First-principles data

Task: estimate the r2SCAN+rVV10 result for a 5-layer stack of MoS2 in AbA BcB CaC BcB AbA stacking (site order: bottom to top, uppercase = anion) (remark: not checked against measurements).
Answer: K-point conduction-band minimum (CBM) measured from the upper-surface vacuum level -4.383 eV, layer-resolved CBM weight (layer 1, numbered bottom to top) 50 %, layer-resolved CBM weight (layer 2, numbered bottom to top) 0.00 %, layer-resolved CBM weight (layer 3, numbered bottom to top) 0.00 %, layer-resolved CBM weight (layer 4, numbered bottom to top) 0.00 % and layer-resolved CBM weight (layer 5, numbered bottom to top) 50 %

Q: What does rev-vdW-DF2 with spin-orbit coupling give for a 5-layer stack of BN in Ab Ca Ac Ca Ab stacking (site order: bottom to top, uppercase = anion) (remark: not checked against measurements)?
A: The conduction band minimum at M relative to the top vacuum level is -1.652 eV, the layer-resolved CBM weight (layer 1, numbered bottom to top) is 7 %, the layer-resolved CBM weight (layer 2, numbered bottom to top) is 24 %, the layer-resolved CBM weight (layer 3, numbered bottom to top) is 38 %, the layer-resolved CBM weight (layer 4, numbered bottom to top) is 24 % and the layer-resolved CBM weight (layer 5, numbered bottom to top) is 7 %.

Task: estimate the rev-vdW-DF2 with spin-orbit coupling result for 5-layer WSe₂ with AbA BcB AbA CaC AbA stacking (site order: bottom to top, uppercase = anion) (remark: not checked against measurements).
Answer: conduction band minimum at 0.56 of the way along Γ–K relative to the top vacuum level -4.130 eV, layer-resolved CBM weight (layer 1, numbered bottom to top) 4 %, layer-resolved CBM weight (layer 2, numbered bottom to top) 12 %, layer-resolved CBM weight (layer 3, numbered bottom to top) 29 %, layer-resolved CBM weight (layer 4, numbered bottom to top) 41 % and layer-resolved CBM weight (layer 5, numbered bottom to top) 14 %

Q: What does rev-vdW-DF2 with spin-orbit coupling give for a 5-layer stack of GaS in AbbA CaaC AbbA CaaC AbbA stacking (sites lettered from the bottom, anions in capitals) (remark: not checked against measurements)?
A: The vacuum-aligned CBM at the Gamma point (top-side vacuum reference) is -4.194 eV, the layer-resolved CBM weight (layer 1, numbered bottom to top) is 13 %, the layer-resolved CBM weight (layer 2, numbered bottom to top) is 23 %, the layer-resolved CBM weight (layer 3, numbered bottom to top) is 27 %, the layer-resolved CBM weight (layer 4, numbered bottom to top) is 23 % and the layer-resolved CBM weight (layer 5, numbered bottom to top) is 13 %.

Q: What does r2SCAN+rVV10 give for a 5-layer stack of WS2 in AbA BcB CbC BcB AbA stacking (site order: bottom to top, uppercase = anion) (remark: not checked against measurements)?
A: The conduction band minimum at 0.53 of the way along Γ–K relative to the top vacuum level is -4.039 eV, the layer-resolved CBM weight (layer 1, numbered bottom to top) is 9 %, the layer-resolved CBM weight (layer 2, numbered bottom to top) is 24 %, the layer-resolved CBM weight (layer 3, numbered bottom to top) is 34 %, the layer-resolved CBM weight (layer 4, numbered bottom to top) is 24 % and the layer-resolved CBM weight (layer 5, numbered bottom to top) is 9 %.

Task: estimate the HSE06 on r2SCAN+rVV10 geometries result for a 5-layer stack of InSe in AbbA BccB CaaC AbbA BccB stacking (site order: bottom to top, uppercase = anion) (remark: not checked against measurements).
Answer: vacuum-aligned CBM at the Gamma point (top-side vacuum reference) -4.449 eV, layer-resolved CBM weight (layer 1, numbered bottom to top) 12 %, layer-resolved CBM weight (layer 2, numbered bottom to top) 22 %, layer-resolved CBM weight (layer 3, numbered bottom to top) 27 %, layer-resolved CBM weight (layer 4, numbered bottom to top) 24 % and layer-resolved CBM weight (layer 5, numbered bottom to top) 14 %

Task: estimate the rev-vdW-DF2 with spin-orbit coupling result for a 5-layer stack of H-MoTe2 in AbA BcB AbA BcB AbA stacking (site order: bottom to top, uppercase = anion) (remark: not checked against measurements).
Answer: conduction band minimum at 0.63 of the way along Γ–K relative to the top vacuum level -4.115 eV, layer-resolved CBM weight (layer 1, numbered bottom to top) 10 %, layer-resolved CBM weight (layer 2, numbered bottom to top) 22 %, layer-resolved CBM weight (layer 3, numbered bottom to top) 37 %, layer-resolved CBM weight (layer 4, numbered bottom to top) 22 % and layer-resolved CBM weight (layer 5, numbered bottom to top) 10 %